ZnSe (100) surface (Pmmn, #59), 4.0 Å film by HSE06 hybrid DFT => mean distance to the closest neighbouring atom 2.399 angstrom, z<sub>max</sub> − z<sub>min</sub> of the slab's atomic positions 2.415 angstrom, minimum atomic pair distance r<sub>min</sub> 2.389 angstrom
Sn<sub>6</sub>CuAu<sub>2</sub>Ni<sub>3</sub> (10-10) surface (P-3m1, #164), 3.5 Å film by r2SCAN meta-GGA => mean distance to the closest neighbouring atom 2.556 angstrom, z<sub>max</sub> − z<sub>min</sub> of the slab's atomic positions 2.202 angstrom, minimum atomic pair distance r<sub>min</sub> 2.516 angstrom
Mn<sub>3</sub>Si (100) surface (Pmmn, #59), 6.1 Å film by DFT (PBEsol) (remark: doubtful) => mean distance to the closest neighbouring atom 2.385 angstrom, z<sub>max</sub> − z<sub>min</sub> of the slab's atomic positions 4.420 angstrom, minimum atomic pair distance r<sub>min</sub> 2.286 angstrom
Ba2GeO2Te2 (P21/m), (010) surface, 12.8 Å film by DFT (PBEsol) => mean distance to the closest neighbouring atom 2.234 angstrom, z<sub>max</sub> − z<sub>min</sub> of the slab's atomic positions 12.44 angstrom, minimum atomic pair distance r<sub>min</sub> 1.770 angstrom
Co<sub>7</sub>Rh<sub>3</sub> (110) surface (Amm2, #38), 7.8 Å film by r2SCAN meta-GGA => mean distance to the closest neighbouring atom 2.409 angstrom, z<sub>max</sub> − z<sub>min</sub> of the slab's atomic positions 7.330 angstrom, minimum atomic pair distance r<sub>min</sub> 2.297 angstrom
Co<sub>2</sub>Mo, (001) film, about 8 Å thick ({0001} on the underlying hexagonal axes), with Ru for the outermost Co by DFT (PBEsol) => mean distance to the closest neighbouring atom 2.496 angstrom, out-of-plane distance between the outermost atoms 6.590 angstrom, first-neighbor distance from a substitutional site to the film's host atoms 2.536 angstrom
ZnCaSr<sub>4</sub> (101) surface (P4/mmm, #123), 11.5 Å film by DFT (PBEsol) => mean distance to the closest neighbouring atom 3.520 angstrom, z<sub>max</sub> − z<sub>min</sub> of the slab's atomic positions 10.24 angstrom, minimum atomic pair distance r<sub>min</sub> 3.116 angstrom
Y<sub>6</sub>BS<sub>5</sub> (100) surface (C2/m, #12), 9.4 Å film by r2SCAN meta-GGA => mean distance to the closest neighbouring atom 2.629 angstrom, z<sub>max</sub> − z<sub>min</sub> of the slab's atomic positions 9.028 angstrom, minimum atomic pair distance r<sub>min</sub> 2.484 angstrom